HSE06 on r2SCAN geometries run on amorphous InZnO_x (In/Zn = 1/2), O atom (bonded to 2 In and 2 Zn at 1.95 to 2.39 Å), defect-free, melt-quenched sample 6 (remark: such values missed their lab check; a learned potential made the glass) finished: quadrupole coupling C_Q of ¹⁷O = 2.78 MHz